First-principles data

HSE06 (on a learned potential's structures, which DFT didn't relax again where its forces were small, with any size correction from that potential's own relaxations, and in HSE06's lattice) predicts that n = 3 Ruddlesden–Popper Sr4Ti3O10 has a HSE06 migration barrier of interstitial Cu along the lowest-energy path of 0.151 eV. a search for hops corrected in HSE06 (with a learned potential, which alone relaxed some or all structures) predicts that Cd2V2O7 in C2/m has a HSE06 migration barrier of interstitial Cu along the lowest-energy path of 0.299 eV. a search for hops corrected in HSE06 (with a learned potential, which alone relaxed some or all structures) predicts that ZrGeO4 in No. 88 has a HSE06 migration barrier of interstitial Cu along the lowest-energy path of 0.768 eV. a search for hops corrected in HSE06 (with a learned potential, which alone relaxed some or all structures) predicts that Sr3In2O6 in No. 26 (ion: Cu, by: interstitial, directions: 1) has a HSE06 migration barrier of interstitial Cu along the lowest-energy path of 1.248 eV. a search for hops corrected in HSE06 (with a learned potential, which alone relaxed some or all structures) gives thortveitite-type Ca2As2O7 in No. 12 (remark: here with no correction for the supercell's size) a HSE06 migration barrier of interstitial Cu along the lowest-energy path of 0.309 eV. HSE06 (on a learned potential's structures, which DFT didn't relax again where its forces were small, with any size correction from that potential's own relaxations, and in HSE06's lattice) gives Ca2Fe2O5 in No. 46 a HSE06 migration barrier of interstitial Cu along the lowest-energy path of 0.369 eV. a search for hops corrected in HSE06 (with a learned potential, which alone relaxed some or all structures) gives Al2MoO6 in No. 136 (remark: here with no correction for the supercell's size) a HSE06 migration barrier of interstitial Cu along the lowest-energy path of 0.425 eV. a search for hops corrected in HSE06 (with a learned potential, which alone relaxed some or all structures) predicts that YVO4 in I41/amd has a HSE06 migration barrier of interstitial Cu along the lowest-energy path of 0.054 eV. HSE06 (on a learned potential's structures, which DFT didn't relax again where its forces were small, with any size correction from that potential's own relaxations, and in HSE06's lattice) predicts that ThGeO4 in No. 88 has a HSE06 migration barrier of interstitial Cu along the lowest-energy path of 1.06 eV. a search for hops corrected in HSE06 (with a learned potential, which alone relaxed some or all structures) predicts that Sr2NiWO6 in No. 87 (ion: Cu, by: interstitial, directions: 1) has a HSE06 migration barrier of interstitial Cu along the lowest-energy path of 0.623 eV. a search for hops corrected in HSE06 (with a learned potential, which alone relaxed some or all structures) gives Al2ZrO5 in No. 63 (remark: here with no correction for the supercell's size) a HSE06 migration barrier of interstitial Cu along the lowest-energy path of 0.749 eV. a search for hops corrected in HSE06 (with a learned potential, which alone relaxed some or all structures) predicts that cubic perovskite RbPaO3 has a HSE06 migration barrier of interstitial Cu along the lowest-energy path of 1.495 eV. HSE06 (on a learned potential's structures, which DFT didn't relax again where its forces were small, with any size correction from that potential's own relaxations, and in HSE06's lattice) predicts that KGeTaO5 in C2/c has a HSE06 migration barrier of interstitial Cu along the lowest-energy path of 0.728 eV. HSE06 (on a learned potential's structures, which DFT didn't relax again where its forces were small, with any size correction from that potential's own relaxations, and in HSE06's lattice) predicts that Ca3Bi2Ge3O12 in No. 230 has a HSE06 migration barrier of interstitial Cu along the lowest-energy path of 0.607 eV. a search for hops corrected in HSE06 (with a learned potential, which alone relaxed some or all structures) predicts that scheelite-type CaMoO4 in I41/a has a HSE06 migration barrier of interstitial Cu along the lowest-energy path of 1.12 eV. HSE06 (on a learned potential's structures, which DFT didn't relax again where its forces were small, with any size correction from that potential's own relaxations, and in HSE06's lattice) gives orthorhombic La2Ti2O7 in No. 36 a HSE06 migration barrier of interstitial Cu along the lowest-energy path of 0.441 eV.